1. BaHF₃ (Pna2₁): GGA-PBE volume 16.6 Å³ per atom
2. aluminum metaborate (C2/c): GGA-PBE volume 12.6 Å³ per atom